Calculated properties

fluorite CdF2 (No. 225); PBE+D3; bulk modulus: 99 GPa [experiment: bulk modulus 106 GPa]
hexagonal TbInO3 (No. 185), with r2SCAN cell and atomic positions; G0W0@PBE (remark: 4f levels left out); computed band gap: 3.68 eV
monoclinic CsBiGeS4 (No. 14); vdW-DF-cx; lattice constant a: 6.516 Å; lattice constant b: 6.794 Å; lattice constant c: 18.922 Å; cell angle β: 111.42 degrees
grossular (Ca3Al2Si3O12); B3LYP; lattice constant a: 11.926 Å [experiment: a = 11.851 Å (garnet, 298 K, X-ray diffraction)]
half-Heusler HfCoSb; r²SCAN+D4; energy of formation: -0.70 eV per atom
orthorhombic BaSO4 (No. 62); r2SCAN; computed least direct gap: 6.99 eV
langbeinite-type Tl2Cd2(SO4)3; r2SCAN; cohesive energy: 4.08 eV per atom
tetragonal HfAg (No. 129); rVV10; energy of formation: -0.12 eV per atom